Simulation summary

Q: What does SevenNet-0 (machine-learned potential) give for CdZn3S2Te2 in R3m?
A: The c$_{44}$ is 6.02 GPa, the isotropic Poisson ratio (VRH) is 0.406, the polycrystalline P-wave velocity is 3.369 km s⁻¹, the S-wave velocity of the polycrystalline material is 1.343 km s⁻¹ and the elastic Debye temperature θ$_D$ is 152.8 K.

Task: estimate the MACE-MPA-0 (machine-learned potential) result for tetragonal Hf4WCN4 in I4mm, No. 107.
Answer: c$_{44}$ 107.5 GPa, isotropic Poisson ratio (VRH) 0.300, polycrystalline P-wave velocity 5.935 km s⁻¹, S-wave velocity of the polycrystalline material 3.174 km s⁻¹ and elastic Debye temperature θ$_D$ 467.2 K

Q: What does SevenNet-0 (machine-learned potential) give for BaPtBiO$_6$ in P312?
A: The c$_{44}$ is 30.63 GPa, the isotropic Poisson ratio (VRH) is 0.337, the polycrystalline P-wave velocity is 4.175 km s⁻¹, the S-wave velocity of the polycrystalline material is 2.069 km s⁻¹ and the elastic Debye temperature θ$_D$ is 268.7 K.

Task: estimate the HSE06 result for Rh2CuGe in Fm-3m.
Answer: c$_{44}$ 97.46 GPa, isotropic Poisson ratio (VRH) 0.336, polycrystalline P-wave velocity 5.558 km s⁻¹, S-wave velocity of the polycrystalline material 2.764 km s⁻¹ and elastic Debye temperature θ$_D$ 393.0 K